Simulation summary

HSE06 predicts that YSc₂GaN₄ [P1, #1] (54% unlike-species pairs, P1 ordering) has an E − E(Cm order, 54% unlike pairs) of 17.51 meV/atom.